Calculated properties

* CdMnP (P4/nmm): HSE06 formation energy -0.20 eV/atom
* ordered PbS0.6Se0.4 (R-3m): SevenNet-l3i5 (machine-learned potential) formation energy -0.55 eV/atom
* HgSnAsSb (R3m): LDA formation energy -0.02 eV/atom
* La3BiO6 (R-3): r2SCAN formation energy -3.06 eV/atom